cubic AlLiSi [F-43m, No. 216], Ge_Si, 1 out of 16 | r2SCAN meta-GGA | substitution energy -0.32 eV
monoclinic Bi2Pd3S2 [C2/m, No. 12], Mn_Pd (site 2 of 3), 1 out of 12 | r2SCAN meta-GGA | substitution energy -0.12 eV